First-principles data

TaSi2 in P6222, Pd migration by the interstitial mechanism by PBEsol on r²SCAN geometries (remark: not checked against measurements) -> Em along [100] 1.41 eV, activation energy for migration in three dimensions 1.76 eV, solution energy at the highest saddle point, relative to bulk Pd 4.44 eV
AlIr in Pm-3m, copper diffusion by exchange with a vacancy, replacing aluminum, with an aluminum-site vacancy as its partner by RPBE on r²SCAN geometries (remark: not checked against measurements; an upper bound; activation energies built on it missed their lab check) -> activation energy for migration in three dimensions 2.18 eV, highest saddle-point energy for solute jumps, relative to the most stable solute–vacancy pair 2.08 eV
tungsten in Pm-3n, lithium diffusion by exchange with a vacancy, replacing tungsten, with a tungsten-site vacancy as its partner by RPBE on r²SCAN geometries (remark: not checked against measurements) -> Em along [010] 2.48 eV, upper bound on the 3D migration barrier 2.51 eV, highest saddle-point energy for solute jumps, relative to the most stable solute–vacancy pair 1.98 eV, solute–vacancy binding energy (positive = attractive) 0.18 eV
boron nitride in F-43m, boron-vacancy-assisted migration of boron-site iron, path: the lowest for long-range travel, charge -3 by r2SCAN (remark: not checked against measurements) -> activation energy for migration 4.55 eV, pressure derivative of the migration barrier, dE_m/dP 1.9 Å3, biaxial strain sensitivity of the activation energy for migration, (001) plane, tension positive, signed minimum over orientations -194 meV/%, strain derivative of the migration barrier for biaxial strain in the (001) plane (tensile positive), maximum over orientations 136 meV/%, (∂Em/∂ε)_min over orientations, uniaxial stress along [110], tension positive -197 meV/%, largest (most positive) strain coefficient of the migration energy among orientations, under uniaxial tension along [110] 96 meV/%
titanium monosilicide in Pnma, hafnium diffusion by exchange with a vacancy, replacing titanium, paired with a titanium vacancy, with b < c < a by PBEsol on r²SCAN geometries (remark: not checked against measurements; activation energies built on it missed their lab check) -> Em along [010] 3.54 eV, upper bound on the 3D migration barrier 4.06 eV, highest saddle-point energy for solute jumps, relative to the most stable solute–vacancy pair 3.30 eV
3C-silicon carbide in F-43m, zirconium interstitial migration, path: the lowest for long-range travel, charge +2 by PBEsol (remark: a change of spin could lower the barrier; not checked against measurements) -> activation energy for migration 1.71 eV
N3Nb4 in I4/mmm, zinc diffusion by exchange with a vacancy, replacing niobium, with a niobium-site vacancy as its partner by r2SCAN (remark: not checked against measurements; activation energies built on it missed their lab check) -> Em in the (001) plane 3.71 eV, upper bound on the 3D migration barrier 4.33 eV, highest saddle-point energy for solute jumps, relative to the most stable solute–vacancy pair 1.30 eV
rhodium silicide in Pnma, chromium interstitial migration, c > a > b by r2SCAN (remark: not checked against measurements) -> Em along [010] 0.76 eV, Em in the (100) plane 0.93 eV, activation energy for migration in three dimensions 1.47 eV, solution energy at the highest saddle point, relative to bulk Cr 4.02 eV